* Sr2AuIn7 (P-4m2): DFT-r2SCAN field gradient Vzz (Au) -12.5 ×10²¹ V/m², field gradient's asymmetry (Au) 0.00
* P-3m1 La2O3(0001) on R-3m Bi2Te2S(0001): r²SCAN+rVV10 with HSE06 band edges (remark: this method missed its lab check) conduction offset (film less substrate) 3.60 eV